Computed values

## ordered GeTe0.8Se0.2 (I4/mmm)
r2SCAN+rVV10 results
magnetic moment: 0.00 Bohr magnetons per atom

## BaTiO3 (barium titanium oxide) (Amm2)
r2SCAN results
magnetic moment: 0.00 Bohr magnetons per atom

## Ti6Zn5In (Immm)
r2SCAN results
remark: the magnetic order is undecided
magnetic moment: 0.49 Bohr magnetons per atom

## La2Ga6Al (P-3m1)
r2SCAN results
magnetic moment: 0.00 Bohr magnetons per atom

## La2CdO4 (Pnma)
r2SCAN results
magnetic moment: 0.00 Bohr magnetons per atom

## NbRhSb (F-43m)
r2SCAN+rVV10 results
magnetic moment: 0.33 Bohr magnetons per atom

## A15 Nb3Te
r2SCAN results
magnetic moment: 0.00 Bohr magnetons per atom

## YPdAl4Ge2 (R-3m)
r2SCAN results
magnetic moment: 0.00 Bohr magnetons per atom

## Sc8ZrN6 (R-3)
r2SCAN results
magnetic moment: 0.00 Bohr magnetons per atom

## Nb10C7 (C2/m)
r2SCAN results
magnetic moment: 0.00 Bohr magnetons per atom

## Sc5In2Si (I4/mcm)
r2SCAN results
remark: the magnetic order is undecided
magnetic moment: 0.08 Bohr magnetons per atom

## Mn4Fe3Al (R-3m)
r2SCAN results
magnetic moment: 1.59 Bohr magnetons per atom

## NiTeO4 (P21/c)
r2SCAN+U results
magnetic moment: 0.00 Bohr magnetons per atom

## La3InTe2 (Immm)
r2SCAN+rVV10 results
magnetic moment: 0.00 Bohr magnetons per atom

## β-quartz GeO2 (P6222)
r2SCAN results
magnetic moment: 0.00 Bohr magnetons per atom

## Sc2CrC3 (Pbam)
r2SCAN results
magnetic moment: 0.18 Bohr magnetons per atom

## BaNi2Si2 (Cmcm)
r2SCAN results
magnetic moment: 0.00 Bohr magnetons per atom

## BaPuO3 (Pm-3m)
r2SCAN results
magnetic moment: 0.00 Bohr magnetons per atom

## AlOF (Pmmn)
r2SCAN results
magnetic moment: 0.00 Bohr magnetons per atom

## ScAlCO (P63mc)
r2SCAN results
magnetic moment: 0.00 Bohr magnetons per atom

## AgGaTe2 (silver gallium ditelluride) (I-42d)
r2SCAN results
magnetic moment: 0.00 Bohr magnetons per atom

## PaAu3 (Fm-3m)
r2SCAN results
magnetic moment: 0.19 Bohr magnetons per atom

## CoTe (P63/mmc)
r2SCAN results
magnetic moment: 0.00 Bohr magnetons per atom

## Th2Al (I4/mcm)
r2SCAN results
magnetic moment: 0.00 Bohr magnetons per atom

## La2HgO4 (Pnma)
r2SCAN results
magnetic moment: 0.00 Bohr magnetons per atom

## GeNbTe6 (C2/m)
r2SCAN results
magnetic moment: 0.00 Bohr magnetons per atom

## ZrCuSiP (P4/nmm)
r2SCAN results
magnetic moment: 0.00 Bohr magnetons per atom

## Fe3Co2Al3 (R3m)
r2SCAN results
magnetic moment: 0.00 Bohr magnetons per atom

## Sr3PdBi2 (Pnma)
r2SCAN results
magnetic moment: 0.00 Bohr magnetons per atom

## δ-tungsten mononitride (P-6m2)
r2SCAN results
magnetic moment: 0.00 Bohr magnetons per atom

## In4BiAs3 (P-43m)
r2SCAN+rVV10 results
magnetic moment: 0.00 Bohr magnetons per atom

## SiO2 (silicon(IV) oxide) (I-42d)
r2SCAN results
magnetic moment: 0.00 Bohr magnetons per atom